DFT results

crystal, symmetry, method, average electron effective mass [mₑ]
NaMnSb, P4/nmm, r2SCAN, 1.17